First-principles data

| Formula | Space group | System | Theory | Remark | Result |
|---|---|---|---|---|---|
| WCl6 adsorbed on Si-terminated tetragonal WSi2(112) precovered with 4.8 CH3 per nm² | - | 1.24 nm² cell | rev-vdW-DF2 | includes a transfer of charge that depends on the cell, and is probably overstated | net Bader charge on the adsorbate -0.56 e; work function change on adsorption 1.55 eV; highest harmonic wavenumber of the adsorbate 373 cm-1 |
| rock salt GaN with As on 2.08% of the anion sites | - | stress-free, Ga48N47As cell | DFT-r2SCAN | not checked against measurements | lattice constant a 4.248 Å |
| aluminum nitride (AlN) | - | N_i–H_i center, charge +1, C1 symmetry, local vibrational mode: the 3rd highest of 4, mainly a stretch of N-N | DFT-r2SCAN | - | share of the mode's kinetic energy (on the defect's N) 0.52; share of the mode's kinetic energy (on an N 1.35 Å from the defect's N) 0.46; angle of the motion from the c axis (for the defect's N) 53 degrees |
| low-cristobalite SiO2(101) (single-silanol coverage: 4.9 nm⁻²) | - | band of the bend of OH bonded to Si (one mode per cell) at the reacting site before the step O-HfCl(OH)2* + H2O → O-Hf(OH)3* + HCl (earlier: HfCl4 binds at O-H and loses Cl as HCl, then H2O replaces the grafted group's Cl with OH, releasing HCl (twice)), 1.6 nm² cell | r²SCAN+rVV10 | such values missed their lab check in r2SCAN+rVV10 | harmonic wavenumber 1054 cm-1 |
| Al(N(CH3)2)F* → Al(N(CH3)2)* + F* on Al-terminated NiAl(100) | - | - | optB88-vdW//rev-vdW-DF2 | this method puts whole depositions too far uphill | reaction energy (each species adsorbed separately) 0.02 eV |
| H-covered Si0.5Ge0.5(100) surface (2×1, 1 H on each dimer atom) | - | etch step (*Ge)2(*SiH)Ge• + CCl4(g) → (*Ge)2(*SiH)GeCl + CCl3(g) (the dangling bond taking Cl from CCl4), 1.22 nm² cell | r²SCAN+rVV10 | one random arrangement of the alloy | change in the cell's outward dipole (at the transition state, from the surface before the step) -0.12 e Å; Hirshfeld charge of the reacting Ge atom (at the transition state) 0.03 e; Hirshfeld charge of the reacting C atom (at the transition state) 0.09 e; Hirshfeld charge of the reacting Cl atom (at the transition state) -0.07 e; change in the cell's outward dipole (after the step, with any gaseous product gone, from the surface before the step) -0.21 e Å |
| Si DB backed by three Si atoms near the Si(001)/HfO2 interface | - | 0.7 Å into the Si from interface 2, the lower (001) face of Si against HfO2, total charge 0, reaction: Si-H + H2O → Si-OH + H2 | DFT-HSE06 | one path at one site in one model; an end point may not be fully relaxed; the path dips below its end; not checked against measurements | reaction energy (final less initial state) -0.74 eV |
| amorphous Ga-Zn oxide (Ga:Zn = 2:1) | - | O atom (bonded to 2 Ga and 1 Zn; 1.66 Å from the defect) at an O vacancy with two H 3.4 and 5.8 Å away (charge +2; as one H on metal and a hydroxyl; the missing O was bonded to 2 Ga and 1 Zn; the metals nearest to the vacant site are Ga at 1.7 Å, Ga at 2.0 Å, Zn at 2.2 Å, Ga at 3.3 Å and Zn at 3.4 Å) | DFT-r2SCAN | not checked against measurements; a learned potential made the glass; includes a lasting rearrangement of the glass; without the cell's charged background, about 0.2 eV higher per unit of positive charge; with the core hole its sign may differ | initial-state O 1s binding-energy shift (relative to its element's mean in the defect-free film) 0.41 eV; initial-state O 1s binding-energy shift (relative to the same atom without the defect) 0.89 eV |
| anatase titanium dioxide | I41/amd | point defect Ni_Ti, net spin 0 μB at charge 0 and 1 μB at charge -1 | r²SCAN + one-dimensional multiphonon theory with HSE06 coupling | the same atoms are lower as another defect; the host also self-traps holes; other routes probably dominate; such values missed their lab check badly, and real capture can be far faster | direct multiphonon capture cross-section at 300 K (hole capture at charge -1) 1.3e-17 cm² |
| Cu2O | Pn-3m | Cl on O's site next to interstitial H, charge 0, C1 symmetry, local vibrational mode: the 2nd highest of 3 | PBEsol at r²SCAN's lattice | the structure may be metastable in r2SCAN; may depend on the cell's size and k-points | harmonic wavenumber 1309 cm-1 |
| o-hafnium oxide | Pca21 | point defect Lu_Hf, charge 0, spin 1/2, about C1 symmetry, nucleus: O with 3 Hf at 2.12 to 2.24 Å and 1 O at 2.34 Å, with the most spin | DFT-HSE06 | a lower, rearranged state exists; the defect's images may have set the spin's place; the electron may be partly the host's own | isotropic ¹⁷O hyperfine coupling a -52.8 MHz; axial ¹⁷O hyperfine coupling b (A∥ = a + 2b) -82.9 MHz; quadrupole coupling eQVzz/h of ¹⁷O -8.01 MHz; field-gradient asymmetry η 0.07; net spin on the atom (in its Voronoi cell) 0.520 electrons; net s spin on the atom (in its PAW sphere) 0.010 electrons |
| divanadium nitride (V2N) | P-31m | vacancy-assisted gold migration, on V's site, paired with a vacancy of V | RPBE on r²SCAN geometries | not checked against measurements; activation energies built on it missed their lab check | migration barrier (within the (001) plane) 3.05 eV; upper bound on the migration barrier (in all three dimensions) 3.23 eV; top of the highest hop in which the guest moves (above the lowest guest-vacancy pair) 3.05 eV |
| amorphous HfO2 on amorphous In2O3 | - | O vacancy (charge +2; at the interface; nearest its centre are O at 1.9 Å, O at 2.0 Å and O at 2.3 Å) in a stack | PBEsol on HSE06 geometries | atoms' shifts narrowly missed their lab check; one small model of the interface; includes a wider rearrangement of the stack | initial-state O 1s binding-energy shift caused by the defect (one atom 3.3 Å from the defect's centre, the highest in value of 3 sorts there) 0.35 eV; initial-state O 1s binding-energy shift caused by the defect (one atom 3.4 Å from the defect's centre) 0.11 eV; initial-state O 1s binding-energy shift caused by the defect (one atom 3.5 Å from the defect's centre) 0.34 eV; initial-state O 1s binding-energy shift caused by the defect (one atom 3.6 Å from the defect's centre) 0.02 eV; initial-state In 3d binding-energy shift caused by the defect (one atom 3.8 Å from the defect's centre) 0.38 eV |
| silicon (Si) | Fd-3m | As interstitial at the perfect screw dislocation, Burgers vector 1/2⟨110⟩, line along ⟨110⟩, core structure: glide set, reconstructed with a double period, one defect per 15.4 Å of line | HSE06 on r²SCAN geometries | not checked against measurements | most stable charge state (at the core, Fermi level at mid-gap) -1 e; most stable charge state (in the bulk, Fermi level at mid-gap) 0.00 e; transition level above the bulk valence band (+3/0, in the bulk) 0.36 eV; transition level above the bulk valence band (0/-1, in the bulk) 0.81 eV |
| reaction Ir(Me-amd)(CO)2* → Ir(CH3NC(CH3)NCH2)(CO)2* + H* on Ir(111) precovered with 1.9 Me-amd per nm² | - | 1.61 nm² cell, Me-amd: N,N'-dimethylacetamidinate | RPBE//rev-vdW-DF2 | - | energy of the transition state relative to the gas-phase reactant 0.98 eV; energy of the transition state less that on the clean surface, both relative to the gas 1.16 eV |
| the reaction CHCCHCHCC* → CCCHCHCC* + H* on Rh(100) | - | - | rev-vdW-DF2 | this method missed its lab check | activation barrier from the adsorbed reactant 0.78 eV |
| diffusion of the pair of substitutional W and a vacancy on Al sites along the coincidence interface of Al3Sc(111) with O-terminated α-quartz SiO2(0001) | - | matched at 3:4 surface cells, rotated by 30°, SiO2 strained by 1.7% and 1.7% | DFT-r2SCAN | this method missed its lab check; an idealized interface; the defect's lowest form includes an antisite, and might come apart; a lower structure may exist | migration barrier (along [10-1]) 3.95 eV; migration barrier (along [-12-1]) 3.95 eV; migration barrier in the easiest direction minus the bulk's 1.61 eV; migration barrier in the easiest direction minus the bulk's, plus the segregation energy -0.93 eV |
| bixbyite indium oxide | Ia-3 | Zn_In–N_O center, charge +4, C1 symmetry, local vibrational mode: the 2nd highest of 4 found about its light atoms, mainly a stretch of O-N | RPBE at r²SCAN's lattice | its lab check passed, but had no case like this; the defect has a further local mode, which wasn't calculated | harmonic wavenumber 1242 cm-1 |
| magnesium oxide (MgO) | - | Ga_Mg–B_Mg center, charge +1, spin 1/2, about Cs symmetry | r²SCAN on HSE06 geometries | this charge is never the stable one | net spin on all the B atoms 0.65 electrons; net spin on all the Ga atoms 0.00 electrons; net spin on all the Mg atoms 0.06 electrons; net spin on all the O atoms 0.29 electrons |
| A-type lanthanum oxide | - | point defect Sr_La, net spin 1 μB at charge 0 and 0 μB at charge -1 | DD-r²SCAN | the same atoms are lower as another defect | mass-weighted displacement ΔQ between the charge states (0/-1) 3.60 amu^½ Å; largest displacement of an atom between the charge states (0/-1) 0.12 Å |
| aqueous equilibrium [TaO(OH)4(H2O)]⁻ + C6H5NO2 ⇌ [TaO(C6H4NO2)(OH)3]⁻ + 2 H2O | - | ligand, in any protonation state: picolinate | r²SCAN-D4/SMD//B3LYP-D4 with no outer waters | not checked against measurements, and ωB97M-V/SMD's mean absolute error on binding constants is 9.3 log units | log10 of the equilibrium constant at 25 °C 7.7 |
| reaction of GeH2(SiH3)–SiH3 (model compound for SiGe) with HF and the H3O⁺ ion that cleaves the Ge–Si linkage in water | - | 3 further explicit waters, etchant at 1 mol/L, its parts already together, dissociative path | PBE0-D3(BJ)/SMD//B3LYP-D4 | this method missed its lab check | Gibbs energy of the reactant complex relative to the separated reactants (25 °C) 26.8 kJ/mol; Gibbs energy of the first transition state relative to the separated reactants (Ge-Si breaks and 2 H transfers, 25 °C) 186.0 kJ/mol; Gibbs energy of the intermediate relative to the separated reactants (with the bond broken and nothing in its place, 25 °C) 151.7 kJ/mol; Gibbs energy of the product complex relative to the separated reactants (25 °C) 31.8 kJ/mol |
| a-InZnO (In:Zn = 2:1) | - | H atom (of a hydroxyl; nearest O at 0.976 and 1.81 Å; its O has Zn at 1.91 Å (which has 4 O), In at 2.30 Å (6 O)) at interstitial H (charge +1; as a hydroxyl; nearest metals Zn at 2.4 Å, In at 2.6 Å, In at 2.8 Å, In at 2.9 Å and In at 3.0 Å) | DFT-r2SCAN | such values missed their lab check, which had only other elements; a learned potential made the glass; the structure isn't a minimum in HSE06 | quadrupole coupling C_Q of ²H 0.254 MHz; field-gradient asymmetry η 0.09 |
| one N atom on free-standing single-layer 1H-MoS2 bearing one top-face O-for-S substitution | - | at the transition state for passing through | r²SCAN+rVV10 | - | harmonic wavenumber of the guest with the sheet held still (highest mode) 793 cm-1; harmonic wavenumber of the guest with the sheet held still (2nd highest mode) 634 cm-1; harmonic wavenumber of the guest with the sheet held still (3rd highest mode) 440 cm-1 |
| fluorinated (010) surface of β-Ga2O3, with terminal and bridging F at 2.9 and 8.7 nm⁻² respectively | - | etch step HCl(g) → Cl (on 1 Ga) + H (on 1 O) (HCl splitting its H-Cl bond, starting over Ga and O), 1.37 nm² cell | RPBE//r²SCAN+rVV10 | not checked against measurements; the surface is metastable, as it has a lower form | adsorption energy before reaction (negative if bound) -0.01 eV; reaction energy (from the separated reactants to the product) 0.08 eV; energy of the same dissociation (from the separated reactants to its lowest product found, which may be bonded otherwise than in the equation) -0.37 eV |
| reaction Ru(CH2CHCH2)2(cod)* → Ru(CH2CHCH2)(CH2CHCH)(cod)* + H* on Ru(0001) precovered with 1.9 CH2CHCH2 per nm² | - | 1.59 nm² cell, cod: 1,5-cyclooctadiene | rev-vdW-DF2 | this method missed its lab check on clean surfaces' barriers; any barrier to entering the layer is left out | energy of the transition state relative to the gas-phase reactant -1.10 eV |
| O_i point defect near the interface of a-Al2O3 on a-InGa3Zn2O8 | - | 5.4 Å into the amorphous Al2O3 from interface 1, bonded to 1 Al + 1 O at charge 0, bonded to 3 Al at charge -2 | HISS | one site in one model; the same calculation in HSE06 missed its lab check | transition level above valence band of amorphous InGa3Zn2O8 (0/-2) 2.49 eV |
| baddeleyite (zirconia) | - | C_O–C_O center, charge -1, spin 1/2, on the O site with 4 Zr at a mean 2.21 Å and the O site with 3 Zr at a mean 2.09 Å, about C1 symmetry, nucleus: Zr with 6 O at 2.08 to 2.29 Å and 1 C at 2.38 Å, 3.72 Å from the atom with the most spin | DD-PBE0 on HSE06 geometries | hardly checked against measurements for such a metal; this charge is never the stable one; the orbital term is left out, and may be large; the isotropic part lacks core polarization | axial ⁹¹Zr hyperfine coupling b (A∥ = a + 2b) -4.84 MHz |
| 2H-CdSe (P6₃mc) with In substituting for 2.78% of the Cd, 4.9×10²⁰ cm⁻³ | - | periodic array of neutral dopants, at the undoped r2SCAN+rVV10 lattice, no spin-orbit coupling | LAK on r²SCAN geometries | not checked against measurements | band velocity relative to the undoped band's (corrected for the array's band folding, at the Fermi surface) 0.94; spectral weight kept by the unfolded band (at the Fermi surface) 79 %; share of the band on In (at the Fermi surface) 14 %; share of the band on the replaced atom before doping (at the Fermi surface) 1.3 % |
| cubic diamond (carbon) | - | point defect Na_i, charge -1, no free-carrier scattering, 1e20 defects/cm³, 300 K, relaxation-time approximation | HSE06 (partly with r²SCAN force constants) + T-matrix and Boltzmann transport | the same calculation in r2SCAN missed its lab check on dopants that give free carriers; from a small supercell, whose images affect the defect strongly | phonon frequency (below which 50% of the heat is carried) 3.8 THz; phonon mean free path (below which 50% of the heat is carried) 3000 nm |
| WO3 | P21/c | interstitial Ru | DFT-HSE06 | a lower state may be missing; a further charge may be stable; this method missed its lab check | highest stable charge 6 e; lowest stable charge 0.00 e |
| Pt(111) with a quarter monolayer of O adsorbed at fcc hollows in a (2×2) pattern | - | reacted pyridine (split into C5H4N (on O and Pt) and H (on Pt)), coverage 0.94 per nm² | r²SCAN on r²SCAN+rVV10 geometries | other products may be lower | work function with the adsorbate 4.81 eV |